Within RPBE at r2SCAN's lattice, Hf on Al's site next to interstitial H in theta-Al2O3 [C2/m] (charge -1, Cs symmetry, local vibrational mode: the 2nd highest of 3) is found to have a vibrational wavenumber in the harmonic approximation using a cell with 100 sites and a single k point of 1457 1/cm. Within r2SCAN+rVV10, a gain peak (mostly the symmetric B-H stretch of BH2 bonded to Si) in the infrared difference spectrum (after less before, reacting groups only, field normal to the surface, 20 cm-1 line width) of the step BH3(g) → BH2* + H* (at the two atoms of one dimer (bare Si and bare Si)) on clean Si0.25Ge0.75(001)-2×1 (2.5 nm² cell) (remark: the product may have lower forms) is found to have a harmonic normal-mode frequency of 2557 1/cm. The band of the symmetric N-C stretch of CH3 bonded to N (3 modes per cell) at the reacting site after the step Ge-H* + Hf(NMe2)4 → Ge-Hf(NMe2)3* + HNMe2 on H-terminated Ge(111) (one H per surface Ge atom) (A_cell = 1.2 nm²) was studied in rev-vdW-DF2 (remark: the product may have lower forms), where its intensity-weighted mean harmonic frequency equals 945 1/cm. The band of the torsion of OH bonded to Si (mixed with the bend of OH bonded to In; one mode per cell) at the reacting site before the step In-O-H* + HfCl4 → In-O-HfCl3* + HCl (earlier: InMe3 binds at O-H and loses Me as CH4, then H2O replaces the grafted group's Me with OH, releasing CH4 (twice)) on (101) surface of α-cristobalite SiO2 with 4.9 Q³ silanols/nm² (A_cell = 1.6 nm²) was studied in r2SCAN+rVV10 (remark: such values missed their lab check in r2SCAN+rVV10; less sure, as it couples to atoms that were held), where its harmonic normal-mode frequency equals 750 1/cm. Within r2SCAN+rVV10, the band of the bend of OH bonded to two Hf (the highest in wavenumber of 3 such; 4 modes per cell) on hydroxylated m-HfO2(001) with 7.6 bridging OH/nm² (A_cell = 1.1 nm²) (remark: such values missed their lab check in r2SCAN+rVV10) is found to have an intensity-weighted mean harmonic frequency of 1108 1/cm and a harmonic freq. (deuterated, H → D) of 801 1/cm. Within r2SCAN, N on P's site next to Te on P's site in zinc-blende GaP [F-43m] (charge +1, Cs symmetry, local vibrational mode: the 2nd highest of 3) is found to have a mode frequency (harmonic) of 474 1/cm, a vibrational wavenumber in the harmonic approximation using a cell with 64 sites and a single k point of 489 1/cm and a harmonic frequency ω with nitrogen-15 substituted for the defect's nitrogen-14 atom of 460 1/cm. Within PBEsol, the band of the Mo-F stretch of F bonded to Mo (one mode per cell) at the reacting site after the step MoF6 → MoF5* + F* on clean Rh(111) surface (A_cell = 1.0 nm²) (remark: such values missed their lab check in r2SCAN+rVV10; the product may have lower forms) is found to have a harmonic normal-mode frequency of 666 1/cm. The band of the Si-N stretch of NH2 bonded to Si (2 modes per cell) at the reacting site after the step N-H* + Si(nPr)(OMe)3 → N-Si(nPr)(OMe)2* + MeOH on β-phase Si3N4 (0001) surface with areal densities of 6.0 NH2/nm² and 6.0 NH/nm² (A_cell = 1.5 nm²) was studied in rev-vdW-DF2 (remark: such values missed their lab check in r2SCAN+rVV10; the product may have lower forms), where its intensity-weighted mean harmonic frequency equals 817 1/cm. Within r2SCAN, a boron–arsenic defect pair (B_Ga–As_N) in gallium nitride (charge +2, C1 symmetry, local vibrational mode: the highest of 8) is found to have a mode frequency (harmonic) of 922 1/cm and a harmonic vibrational frequency with the defect's ¹¹B replaced by ¹⁰B of 950 1/cm. Within PBEsol, the band of the Si-H stretch of SiH bonded to three Si (one mode per cell) at the reacting site after the step SnH4(g) → SnH3* + H* (at neighbouring atoms of two dimers in one row (bare Si and bare Ge)) on clean, 2×1-reconstructed (001) face of silicon (A_cell = 2.4 nm²) (remark: the product may have lower forms) is found to have a harmonic normal-mode frequency of 2103 1/cm. The band of the symmetric Co-Cl stretch of Cl bonded to three Co (mixed with the motion of the slab's own bonds; one mode per cell) at the reacting site after the step MoO2Cl2 → MoO2Cl* + Cl* on bare Co(0001) (0.8 nm² cell) was studied in rev-vdW-DF2 (remark: such values missed their lab check in r2SCAN+rVV10; the product may have lower forms), where its harmonic normal-mode frequency equals 304 1/cm. A hydrogen–vacancy defect pair (H_i–v_P) in indium phosphide (charge +2, C3v symmetry, local vibrational mode: the 2nd highest of 2, a bend or wag of H across its bond to In, 2-fold degenerate) was studied in RPBE at r2SCAN's lattice, where its vibrational wavenumber in the harmonic approximation using a cell with 64 sites and a single k point equals 403 1/cm. Within PBEsol, the band of the rock of CH3 bonded to N (the 3rd highest in wavenumber of 3 such; 5 modes per cell) at the reacting site after the step Ti(NMe2)4 → Ti(NMe2)3* + NMe2* on bare Ir(111) (1.0 nm² cell) (remark: such values missed their lab check in r2SCAN+rVV10; the product may have lower forms) is found to have an intensity-weighted mean harmonic frequency of 1030 1/cm. The band of the bend of CH bonded to two C and two Mo (mixed with the C-C stretch of CH bonded to two C and Mo; C-C stretch of CH bonded to two C and two Mo; the 2nd highest in wavenumber of 7 such; one mode per cell) at the reacting site after the step RuCp2 → Ru(C5H5)* + C5H5* on clean Mo(110) surface (A_cell = 1.1 nm²) was studied in r2SCAN+rVV10 (remark: such values missed their lab check in r2SCAN+rVV10; the product may have lower forms), where its harmonic normal-mode frequency equals 1292 1/cm. The band of the W-O stretch of O bonded to C and two W (mixed with the skeletal bend at C bonded to O, Ru and three W; one mode per cell) at the reacting site after the step Ru(dmbd)(CO)3 → Ru(dmbd)(CO)2* + CO* (dmbd = 2,3-dimethylbutadiene) on clean W(110) surface (A_cell = 1.1 nm²) was studied in rev-vdW-DF2 (remark: such values missed their lab check in r2SCAN+rVV10; the product may have lower forms), where its harmonic normal-mode frequency equals 307 1/cm. The band of the bend of OH bonded to three Mg (the highest in wavenumber of 4 such; one mode per cell) at the reacting site after the step O-H* + Hf(NMe2)4 → O-Hf(NMe2)3* + HNMe2 on hydroxylated MgO(111), with 13.1 bridging OH per nm² (0.9 nm² cell) was studied in r2SCAN+rVV10 (remark: such values missed their lab check in r2SCAN+rVV10; the product may have lower forms), where its harmonic normal-mode frequency equals 888 1/cm and its harmonic freq. (deuterated, H → D) equals 652 1/cm. The band of the in-plane vibration of H bonded to three Ru (the higher in wavenumber of 2 such; 2 modes per cell) at the reacting site after the step H2 → H* + H* (H2 dissociates at a bond to H) on Ru(0001) + 1/4 ML O (hcp hollows, 2×2) (A_cell = 1.0 nm²) was studied in PBEsol (remark: such values missed their lab check in r2SCAN+rVV10; the product may have lower forms), where its intensity-weighted mean harmonic frequency equals 822 1/cm. Within r2SCAN, Cl on C's site next to P on Si's site in 4H-SiC [P63mc] (4H polytype, charge 0, Cs symmetry, local vibrational mode: the highest of 3, mostly of atoms other than the defect's P, in a phonon gap) (remark: its lab check passed, but had no case like this) is found to have a mode frequency (harmonic) of 673 1/cm and a harmonic wavenumber for ¹²C → ¹³C isotopic substitution at a site 1.81 Å from the P atom of the defect of 655 1/cm. Within HSE06 at r2SCAN's lattice, a tin–boron defect pair (Sn_Ga–B_Ga) in gallium arsenide (charge +1, Cs symmetry, local vibrational mode: the 2nd highest of 3) is found to have a vibrational wavenumber in the harmonic approximation using a cell with 64 sites and a single k point of 533 1/cm. Within HSE06 at r2SCAN's lattice, N on O's site next to Ti on In's site in bixbyite In2O3 [Ia-3] (charge 0, C1 symmetry, local vibrational mode: the 3rd highest of 3, mostly of atoms other than the defect's N, in a phonon gap) (remark: its lab check passed, but had no case like this; the structure may be metastable in r2SCAN; may lie within the host's longitudinal optical band) is found to have a mode frequency (harmonic) of 264 1/cm. Within RPBE at r2SCAN's lattice, Na on Ca's site next to O on F's site in CaF2 [Fm-3m] (charge +2, Cs symmetry, local vibrational mode: the highest of 2, mainly a stretch of F-O) (remark: the structure may be metastable in r2SCAN; the structure changed as it relaxed) is found to have a vibrational wavenumber in the harmonic approximation using a cell with 72 sites and a single k point of 823 1/cm. A hydrogen–gallium defect pair (H_i–Ga_Sn) in rutile tin dioxide (charge 0, Cs symmetry, local vibrational mode: the 2nd highest of 4, a bend or wag of H across its bond to O) was studied in HSE06 at r2SCAN's lattice, where its mode frequency (harmonic) equals 1057 1/cm. The band of the wag of NH2 bonded to Al (mixed with the rock of NH2 bonded to Al; the 2nd highest in wavenumber of 4 such; 2 modes per cell) on AlN(0001) surface with 75% of the surface Al sites terminated by NH2 and 25% by NH3 (A_cell = 1.0 nm²) was studied in rev-vdW-DF2 (remark: the slab has an unscreened polarization field), where its intensity-weighted mean harmonic frequency equals 699 1/cm. Within r2SCAN, N on O's site next to Sr on Hf's site in HfZrO4 [Pc] (polar orthorhombic phase, Hf and Zr in alternate (001) planes, charge -1, at a 4-fold site of O, C1 symmetry, local vibrational mode: the only one, mainly a stretch of O-N) (remark: its lab check passed, but had no case like this; may lie within the host's longitudinal optical band) is found to have a mode frequency (harmonic) of 807 1/cm and a harmonic frequency ω with nitrogen-15 substituted for the defect's nitrogen-14 atom of 796 1/cm.